First-principles data

| Formula | Symmetry | Functional | Calculated band gap [eV] |
|---|---|---|---|
| Rh3PbGe2 | P21/c | r²SCAN | 0.0 |